First-principles data

compound & symmetry & case & method & remark & result \\
\hline
monoclinic ZrO2 & P21/c & Pt on Zr's site, charge -3, spin 1/2, about C1 symmetry, nucleus: O with 3 Zr at 2.10 to 2.19 Å and 1 Pt at 2.33 Å, 2.33 Å from the atom with the most spin & DD-PBE0 on HSE06 geometries & this charge is never the stable one & ¹⁷O A$_{iso}$ -84.5 MHz; anisotropic part b of the ¹⁷O hyperfine interaction (A∥ = a$_{iso}$ + 2b) -23.8 MHz; quadrupolar coupling constant χ of oxygen-17 -1.68 MHz; spin density integrated over the atom's Voronoi cell 0.149 electrons \\
o-HfO$_2$ & No. 29 & Ti at the Hf position neighboring an O vacancy defect (Ti$_\text{Hf}$–Vac$_\text{O}$), charge -2, spin 1, on the O site with 4 Hf at a mean 2.18 Å, about C1 symmetry, nucleus: O with 3 Hf at 2.03 to 2.13 Å, 3.18 Å from the atom with the most spin & PBEsol on HSE06 geometries & the electron may be partly the host's own & ¹⁷O A$_{iso}$ -3.69 MHz; anisotropic part b of the ¹⁷O hyperfine interaction (A∥ = a$_{iso}$ + 2b) -0.96 MHz; quadrupolar coupling constant χ of oxygen-17 1.31 MHz; spin density integrated over the atom's Voronoi cell 0.024 electrons \\
MgO & - & N at the O position neighboring Ti at the Mg position (N$_\text{O}$–Ti$_\text{Mg}$), charge 0, spin 1/2, about C4v symmetry, nucleus: O with 5 Mg at 2.09 to 2.14 Å and 1 Ti at 2.13 Å, 2.13 Å from the atom with the most spin, mean of 4 alike & DD-PBE0 on HSE06 geometries & - & ¹⁷O A$_{iso}$ 0.81 MHz; anisotropic part b of the ¹⁷O hyperfine interaction (A∥ = a$_{iso}$ + 2b) -3.58 MHz; quadrupolar coupling constant χ of oxygen-17 -0.61 MHz; spin density integrated over the atom's Voronoi cell 0.027 electrons \\
alpha-Al2O3 & R-3c & Ge on Al's site next to N on O's site, charge +1, spin 1/2, about C1 symmetry, nucleus: O with 3 Al at 1.89 to 2.01 Å and 1 Ge at 1.96 Å, 2.69 Å from the atom with the most spin & DD-PBE0 on HSE06 geometries & - & ¹⁷O A$_{iso}$ -3.06 MHz; anisotropic part b of the ¹⁷O hyperfine interaction (A∥ = a$_{iso}$ + 2b) -3.45 MHz; quadrupolar coupling constant χ of oxygen-17 2.92 MHz; spin density integrated over the atom's Voronoi cell 0.017 electrons \\
cubic Y2O3 & Ia-3 & interstitial H next to interstitial H, charge +1, spin 1/2, about C1 symmetry, nucleus: O with 4 Y at 2.26 to 2.33 Å and 1 H at 2.33 Å, 2.33 Å from the atom with the most spin & DD-PBE0 on HSE06 geometries & this charge is never the stable one & ¹⁷O A$_{iso}$ -25.4 MHz; anisotropic part b of the ¹⁷O hyperfine interaction (A∥ = a$_{iso}$ + 2b) -16.4 MHz; quadrupolar coupling constant χ of oxygen-17 -1.45 MHz; spin density integrated over the atom's Voronoi cell 0.095 electrons \\
cubic In$_2$O$_3$ & - & Si at the In position neighboring Zn at the In position (Si$_\text{In}$–Zn$_\text{In}$), charge +1, spin 1/2, on the In site with 6 O at a mean 2.19 Å and the In site with 6 O at a mean 2.19 Å, about C1 symmetry, nucleus: O with 1 Si at 1.65 Å and 1 In at 2.33 Å, 2.23 Å from the atom with the most spin & PBEsol on HSE06 geometries & a lower, rearranged state exists & ¹⁷O A$_{iso}$ -30.0 MHz; anisotropic part b of the ¹⁷O hyperfine interaction (A∥ = a$_{iso}$ + 2b) -63.2 MHz; quadrupolar coupling constant χ of oxygen-17 6.48 MHz; spin density integrated over the atom's Voronoi cell 0.400 electrons \\
tetragonal SrTiO3 & I4/mcm & Zn on Ti's site, charge -1, spin 1/2, about C1 symmetry, nucleus: O with 1 Ti at 1.83 Å, 1 Zn at 2.06 Å and 3 Sr at 2.60 to 2.81 Å, 3.04 Å from the atom with the most spin & r2SCAN on HSE06 geometries & this charge is never the stable one; some of the distortion may be the host's own; in a test radical the isotropic part was over 25% off the all-electron value & ¹⁷O A$_{iso}$ -6.08 MHz; anisotropic part b of the ¹⁷O hyperfine interaction (A∥ = a$_{iso}$ + 2b) -3.84 MHz \\
tetragonal ZrSiO$_4$ & No. 141 & Al at the Si position neighboring a H interstitial (Al$_\text{Si}$–H$_\text{i}$), charge +1, spin 1/2, about C1 symmetry, nucleus: O with 1 Si at 1.63 Å and 2 Zr at 2.12 to 2.33 Å, 2.85 Å from the atom with the most spin & HSE06 hybrid DFT & - & ¹⁷O A$_{iso}$ -3.98 MHz; anisotropic part b of the ¹⁷O hyperfine interaction (A∥ = a$_{iso}$ + 2b) -4.30 MHz; spin density integrated over the atom's Voronoi cell 0.022 electrons; site-projected net spin of s character (PAW sphere) 0.001 electrons; p-orbital spin population in the atom's PAW sphere 0.021 electrons \\
alpha-quartz SiO$_2$ & - & Ga at the Si position neighboring Sn at the Si position (Ga$_\text{Si}$–Sn$_\text{Si}$), charge 0, spin 1/2, about C1 symmetry, nucleus: O with 1 Si at 1.59 Å and 1 Ga at 1.75 Å, 2.78 Å from the atom with the most spin & r2SCAN on HSE06 geometries & in a test radical the isotropic part was over 25% off the all-electron value & ¹⁷O A$_{iso}$ -3.18 MHz; anisotropic part b of the ¹⁷O hyperfine interaction (A∥ = a$_{iso}$ + 2b) -7.89 MHz \\
rutile SnO$_2$ & No. 136 & Hg at the Sn position (Hg$_\text{Sn}$), charge 0, spin 1, about D2h symmetry, nucleus: O with 2 Sn at 2.04 to 2.05 Å and 1 Hg at 2.17 Å, 2.17 Å from the atom with the most spin, mean of 4 alike & r2SCAN on HSE06 geometries & in a test radical the isotropic part was over 25% off the all-electron value & ¹⁷O A$_{iso}$ -33.8 MHz; anisotropic part b of the ¹⁷O hyperfine interaction (A∥ = a$_{iso}$ + 2b) -19.6 MHz \\
HfZrO4 & Pc & La on Zr's site next to interstitial H, polar orthorhombic phase, Hf and Zr in alternate (001) planes, charge +1, spin 1/2, about C1 symmetry, nucleus: O with 1 Zr at 2.13 Å, 2 Hf at 2.15 to 2.24 Å and 1 La at 2.46 Å, 4.68 Å from the atom with the most spin & PBEsol on HSE06 geometries & a lower, rearranged state exists & ¹⁷O A$_{iso}$ -2.54 MHz; anisotropic part b of the ¹⁷O hyperfine interaction (A∥ = a$_{iso}$ + 2b) -4.71 MHz; quadrupolar coupling constant χ of oxygen-17 -1.53 MHz; spin density integrated over the atom's Voronoi cell 0.029 electrons \\
α-quartz GeO$_2$ & - & Hf at the Ge position neighboring Si at the Ge position (Hf$_\text{Ge}$–Si$_\text{Ge}$), charge +1, spin 1/2, about C1 symmetry, nucleus: O with 1 Si at 1.69 Å and 1 Hf at 2.10 Å, with the most spin & HSE06 hybrid DFT & HSE06, which gave the structure, may spread the hole too far & ¹⁷O A$_{iso}$ -44.9 MHz; anisotropic part b of the ¹⁷O hyperfine interaction (A∥ = a$_{iso}$ + 2b) -115 MHz; quadrupolar coupling constant χ of oxygen-17 -12.6 MHz; η$_Q$ 0.51; spin density integrated over the atom's Voronoi cell 0.759 electrons; site-projected net spin of s character (PAW sphere) 0.011 electrons \\
β-Ga$_2$O$_3$ & No. 12 & Fe at the Ga position neighboring Ge at the Ga position (Fe$_\text{Ga}$–Ge$_\text{Ga}$), charge +1, spin 5/2, on the Ga site with 4 O at a mean 1.84 Å and the Ga site with 6 O at a mean 2.00 Å, about C1 symmetry, nucleus: O with 3 Ga at 1.85 to 2.09 Å and 1 Fe at 2.10 Å, 2.1 Å from the atom with the most spin & r2SCAN on HSE06 geometries & in a test radical the isotropic part was over 25% off the all-electron value & ¹⁷O A$_{iso}$ -11.1 MHz; anisotropic part b of the ¹⁷O hyperfine interaction (A∥ = a$_{iso}$ + 2b) -2.76 MHz \\
hexagonal La$_2$O$_3$ & - & Co at the La position (Co$_\text{La}$), charge 0, spin 2, about Cs symmetry, nucleus: O with 1 Co at 1.95 Å and 3 La at 2.48 to 2.53 Å, 1.95 Å from the atom with the most spin & PBEsol on HSE06 geometries & - & ¹⁷O A$_{iso}$ -9.29 MHz; anisotropic part b of the ¹⁷O hyperfine interaction (A∥ = a$_{iso}$ + 2b) 3.42 MHz; quadrupolar coupling constant χ of oxygen-17 -2.79 MHz; spin density integrated over the atom's Voronoi cell 0.183 electrons \\
zircon-type HfSiO$_4$ & - & Si antisite on the Hf site neighboring Ti at the Hf position (Si$_\text{Hf}$–Ti$_\text{Hf}$), charge -1, spin 1/2, about Cs symmetry, nucleus: O with 1 Si at 1.63 Å, 1 Ti at 2.11 Å and 1 Hf at 2.23 Å, 2.11 Å from the atom with the most spin, mean of 2 alike & r2SCAN on HSE06 geometries & in a test radical the isotropic part was over 25% off the all-electron value & ¹⁷O A$_{iso}$ 5.05 MHz; anisotropic part b of the ¹⁷O hyperfine interaction (A∥ = a$_{iso}$ + 2b) -0.46 MHz \\
ZnO & - & Cu at the Zn position neighboring Si at the Zn position (Cu$_\text{Zn}$–Si$_\text{Zn}$), charge +2, spin 1/2, about C1 symmetry, nucleus: O with 1 Si at 1.64 Å and 2 Zn at 2.07 to 2.09 Å, 2.51 Å from the atom with the most spin & PBEsol on HSE06 geometries & - & ¹⁷O A$_{iso}$ 2.99 MHz; anisotropic part b of the ¹⁷O hyperfine interaction (A∥ = a$_{iso}$ + 2b) -0.20 MHz; quadrupolar coupling constant χ of oxygen-17 -2.84 MHz; spin density integrated over the atom's Voronoi cell -0.001 electrons \\
rutile TiO$_2$ & - & Al at the Ti position neighboring a H interstitial (Al$_\text{Ti}$–H$_\text{i}$), charge -1, spin 1/2, about C1 symmetry, nucleus: O with 3 Ti at 1.87 to 2.03 Å, 2.03 Å from the atom with the most spin, the higher in isotropic coupling's size of 2 such & PBEsol on HSE06 geometries & - & ¹⁷O A$_{iso}$ 3.74 MHz; anisotropic part b of the ¹⁷O hyperfine interaction (A∥ = a$_{iso}$ + 2b) -1.71 MHz; quadrupolar coupling constant χ of oxygen-17 0.99 MHz; spin density integrated over the atom's Voronoi cell 0.010 electrons \\
Si2N2O & Cmc21 & B on Si's site next to B on Si's site, charge -1, spin 1/2, about C1 symmetry, nucleus: O with 1 B at 1.47 Å and 1 Si at 1.61 Å, 2.51 Å from the atom with the most spin & PBEsol on HSE06 geometries & - & ¹⁷O A$_{iso}$ -1.88 MHz; anisotropic part b of the ¹⁷O hyperfine interaction (A∥ = a$_{iso}$ + 2b) -7.15 MHz; quadrupolar coupling constant χ of oxygen-17 -6.23 MHz; spin density integrated over the atom's Voronoi cell 0.042 electrons \\